When diffusion of interstitial Ag in monoclinic ZrO2 (P21/c) (path: the lowest for long-range travel, charge +2) is calculated with HSE06 hybrid DFT (remark: a rival form or path lies close; the supercell may bias an open shell's anisotropy; not checked against measurements), the biaxial strain sensitivity of the activation energy for migration, (001) plane, tension positive is -48 meV/% and the strain coefficient of the migration energy under uniaxial tension along [100] is -43 meV/%.